Within r²SCAN+rVV10, the ligand transfer O* + MoF6 → O-MoF5* + F*, which hands F to a top Ga atom (originally bonded to 3 O) on bare beta-Ga₂O₃(010) (surface unit cell of 1.37 nm²) (remark: the surface is metastable, as it has a lower form) is found to have a r(F–Ga) for the newly formed bond, product of 1.74 Å and a r(Mo–O) for the newly formed bond, product of 1.85 Å.